DFT results

isolated TiO2(100) slab of 12 cation layers cleaved from bulk anatase (I41/amd), clean surface by r2SCAN+rVV10 (remark: not checked against measurements; the k-mesh can miss a band edge) => electron affinity (E_vac − bulk EC), higher-E_vac face 4.88 eV, χ (bulk CBM, lower-E_vac side) 4.85 eV
ZnCl2 adsorbed on bare Cu(111), coverage 1.14 per nm², reacted: split into ZnCl (on Cu) and Cl (on Cu), 1 Zn-Cl bond opened by r2SCAN+rVV10 (remark: this method missed its lab check; other products may be lower) => adsorption energy of the reacted state relative to the gas-phase molecule (negative if exothermic) -1.96 eV
rutile TiO2 with 2 Ti replaced by Sc and 1 oxygen vacancy in a supercell of 8 formula units, lowest-energy ordering sampled, (110) thin film, biaxial misfit strain of -2%, Imm2 structure, undistorted rutile axes labeled so that a ≤ b, clamped single domain at 0 K by LDA (remark: the same calculation in r2SCAN+rVV10 missed its lab check; for one orientation of the dopants; r2SCAN+rVV10 missed a lab check of how strain shifts anatase's soft mode; undoped rutile TiO2 comes out much too soft) => field-induced polarization perpendicular to the film at 1 MV/cm, for the softer field polarity 1.48 μC/cm2, volumetric energy storage density (ESD) at 1 MV/cm across the film thickness in the softer bias polarity 0.74 J/cm³
aqueous cleavage of the Sn-O bond of Sn(OH)3-OZn(OH)(H2O)2 (a cluster model of an oxide of In, Ga, Zn or Sn, such as IGZO or ITO) by H3PO4, 3 additional explicit waters, etchant concentration 1 mol/L, via initial coordination of the entering group to the metal by ωB97M-V/SMD//B3LYP-D4 (remark: this method missed its lab check; includes the metal's uptake of water; the metal may hold too few waters; forms with a further bridge, which can be much lower, were left out) => electronic energy change on forming the reactant complex from the isolated reactants -192.1 kJ mol⁻¹, ΔE_elec of Int1 (incoming non-aqua ligand coordinated to the metal, bond not yet cleaved) relative to infinitely separated reactants -222.3 kJ mol⁻¹, electronic energy of TS2 (H transfer) relative to the separated reactants -189.0 kJ mol⁻¹, electronic energy of the second intermediate (bond intact, new non-water ligand on the metal) relative to separated reactants -187.8 kJ mol⁻¹, TS3 electronic energy (Sn-O bond breaks, vs. free reactants) -178.5 kJ mol⁻¹, electronic energy of the exit-channel complex relative to the separated-reactant asymptote -189.8 kJ mol⁻¹
monoclinic ZrO2 (P2_1/c), O-site vacancy, charge +1, spin 1/2, on the O site with 3 Zr at a mean 2.09 Å, about C1 symmetry, nucleus: O with 4 Zr at 2.12 to 2.36 Å, 4.43 Å from the atom with the most spin by r2SCAN on HSE06 geometries (remark: in a test radical the isotropic part was over 25% off the all-electron value) => ¹⁷O Fermi contact term -8.94 MHz, ¹⁷O anisotropic HFCC A_aniso (A∥ = A_iso + 2A_aniso) -3.90 MHz
low-density non-crystalline InGaZnO4 (mass density 4.75 g/cm³), Ga atom (bonded to 4 O; 2.44 Å from the defect) at an O vacancy holding two H (charge +2; as one H on metal and a hydroxyl; the missing O was bonded to 2 In and 1 Ga; nearest metals Ga at 1.7 Å, In at 2.0 Å, In at 2.4 Å, Ga at 3.3 Å and Zn at 3.8 Å) by r2SCAN (remark: such values missed their lab check; a learned potential made the glass) => C_Q (e²qQ/h) of ⁷¹Ga 21.2 MHz, asymmetry parameter η of the electric field gradient tensor 0.52
amorphous In-Zn oxide (In:Zn = 1:1), O atom (bonded to 3 In and 1 Zn; 3.67 Å from the defect) at an O vacancy holding one H (charge -1; as H on metal; the missing O was bonded to 1 In and 3 Zn; nearest metals Zn at 1.8 Å, Zn at 2.1 Å, In at 2.2 Å, Zn at 2.4 Å and Zn at 3.3 Å) by HSE06 on r2SCAN geometries (remark: such values missed their lab check; a learned potential made the glass; it may ionize in a larger cell; metals trap two of the electrons, and in HSE06 such forms are almost never as stable as charge +1) => ¹⁷O quadrupolar coupling constant C_Q 2.90 MHz
gas-phase dissociation AsH2(tBu) → AsH2 + tBu by ωB97M-V//ωB97X-D3(BJ) (remark: not checked against measurements) => ΔE_diss(0 K) 2.38 eV